SiF2 adsorbate on the (101) surface of α-cristobalite SiO2 bearing 2.4 Me3SiO– and 2.4 OH groups per nm², coverage 0.61 per nm², reacted: SiCH3F2 (with CH3 from the surface, on Si); ωB97M-V//r2SCAN+rVV10 (remark: not checked against measurements; one of several forms of this termination; other products may be lower); adsorption energy of the reacted state relative to the gas-phase molecule (negative if exothermic): -1.48 eV